Computed values

Within PBE0-D3(BJ)/SMD//B3LYP-D4, HF attack on an InCl$_2$(H$_2$O)-PH$_2$ cluster representing InP with In–P bond rupture in aqueous medium (3 further explicit waters, etchant at 1 mol/L, a path on which the metal first binds the new group) (remark: this method missed its lab check; no saddle was found, so a constrained structure stands in for it; includes the metal's uptake of water; the metal may hold too few waters) is found to have a G(TS2) − ΣG(isolated reactants) for the In–F bond-forming step at 25 °C of 56.2 kJ/mol. Within LC-ωPBE-D3(BJ)/SMD//B3LYP-D4, aqueous cleavage of the Ge-O bond in Ge(GeH$_3$)(OH)$_2$-OGeH$_3$ (cluster model of germanium's native oxide) by H$_3$PO$_4$ (3 further explicit waters, etchant at 1 mol/L, associative path) (remark: this method missed its lab check; no saddle was found, so a constrained structure stands in for it) is found to have a ΔG‡(TS2) with respect to the separated reactants for Ge–O bond scission at 25 °C of 28.3 kJ/mol. hydrolysis of the Ge–Si bond in the SiGe cluster model GeH$_2$(SiH$_3$)-SiH$_3$ by H2O in aqueous solution (6 further explicit waters, in pure water, direct path with no adduct) was studied in PBE0-D3(BJ)/SMD//B3LYP-D4 (remark: this method missed its lab check; in ωB97M-V/SMD it lies below a neighboring minimum, so is no barrier from that side), where its free energy at 25 °C of the second activated complex (2 hydrogen transfers) relative to the sum of the individual reactant free energies equals 167.7 kJ/mol. Within ωB97M-V/SMD//B3LYP-D4, the reaction of the HF$_2$⁻ anion with Ge(OGeH$_3$)$_2$(OH)–OGeH$_3$ (model compound for GeO$_2$) that cleaves the Ge–O linkage in water (3 further explicit waters, etchant at 1 mol/L, associative path) (remark: this method missed its lab check; the vibrations don't confirm a saddle) is found to have a G$_{rel}$ of the 2nd TS (H transfer, 25 °C, reference: reactants at infinite separation) of 17.5 kJ/mol. Within ωB97M-V/C-PCM//B3LYP-D4, the aqueous cleavage of the Si-N bond of the silicon oxynitride cluster model Si(OSiH$_3$)(NH$_2$)$_2$-NHSiH$_3$ by HF with H$_3$PO$_4$ (3 further explicit waters, etchant at 1 mol/L, its parts already together, associative path) (remark: this method missed its lab check; in ωB97M-V/SMD it lies below a neighboring minimum, so is no barrier from that side) is found to have a G$_{rel}$ of the 2nd TS (H transfer, 25 °C, reference: reactants at infinite separation) of -37.8 kJ/mol. Within PBE0-D3(BJ)/SMD//B3LYP-D4, hydrolysis of the Al–As bond in the AlAs cluster model Al(OH)$_2$(H$_2$O)-AsH$_2$ by H2O in aqueous solution (3 further explicit waters, in pure water, hydrolysis) (remark: this method missed its lab check; in ωB97M-V/SMD it lies below a neighboring minimum, so is no barrier from that side; includes the metal's uptake of water; the metal may hold too few waters) is found to have a G$_{rel}$ of the 2nd TS (H transfer, 25 °C, reference: reactants at infinite separation) of 0.2 kJ/mol. the aqueous cleavage of the Ge-O bond of Ge(SiH3)3-OH (a cluster model of SiGe) by HCl (3 further explicit waters, etchant at 1 mol/L, its parts already together, associative path) was studied in r2SCAN-D4/SMD//B3LYP-D4 (remark: this method missed its lab check; no saddle was found, so a constrained structure stands in for it), where its ΔG‡(TS2) with respect to the separated reactants for Ge–O bond scission at 25 °C equals 4.4 kJ/mol. hydrolysis of the Si–O bond in the SiO$_2$ cluster model SiF$_3$-OSiH$_3$ by H2O in aqueous solution (4 further explicit waters, in pure water, associative path) was studied in PBE0-D3(BJ)/SMD//B3LYP-D4 (remark: this method missed its lab check; in ωB97M-V/SMD it lies below a neighboring minimum, so is no barrier from that side), where its G$_{rel}$ of the 2nd TS (H transfer, 25 °C, reference: reactants at infinite separation) equals 8.7 kJ/mol. the cleavage of the Si–Si bond in the Si cluster model SiH(SiH$_3$)$_2$-SiH$_3$ by aqueous F⁻ (no further explicit waters, etchant at 1 mol/L, associative path) was studied in PBE0-D3(BJ)/SMD//B3LYP-D4 (remark: this method missed its lab check; no saddle was found, so a constrained structure stands in for it; with so few waters the separated reactants lie too high, so the etchant seems too reactive), where its Gibbs free energy of TS2 (Si–Si bond cleavage) relative to the separated reactants at 25 °C equals 51.9 kJ/mol. the reaction of the H$_2$PO$_4$⁻ anion with Si(CH$_2$SiH$_3$)(OH)$_2$–NHSiH$_3$ (model compound for SiCN) that cleaves the Si–N linkage in water (3 further explicit waters, etchant at 1 mol/L, associative path) was studied in LC-ωPBE-D3(BJ)/SMD//B3LYP-D4 (remark: this method missed its lab check; in ωB97M-V/SMD it lies below a neighboring minimum, so is no barrier from that side), where its ΔG‡(TS2) with respect to the separated reactants for Si–N bond scission at 25 °C equals 9.7 kJ/mol. the aqueous cleavage of the Si-H bond of Si(OH)3-H by acid hydrolysis with H3O⁺ (3 further explicit waters, etchant at 1 mol/L, associative path) was studied in PBE0-D3(BJ)/SMD//B3LYP-D4 (remark: this method missed its lab check; in ωB97M-V/SMD it lies below a neighboring minimum, so is no barrier from that side; a structure keeps a stray imaginary mode; probably too high, as the hydronium must stay beside the bond), where its G$_{rel}$ of the 2nd TS (H transfer, 25 °C, reference: reactants at infinite separation) equals 62.3 kJ/mol. Within LC-ωPBE-D3(BJ)/SMD//B3LYP-D4, aqueous-phase B–O bond scission by H2O in the B(OH)$_2$–OSi(OH)$_3$ cluster model of borosilicate glass (4 further explicit waters, in pure water, associative path) (remark: this method missed its lab check; in ωB97M-V/SMD it lies below a neighboring minimum, so is no barrier from that side) is found to have a G$_{rel}$ of the 2nd TS (H transfer, 25 °C, reference: reactants at infinite separation) of 37.2 kJ/mol.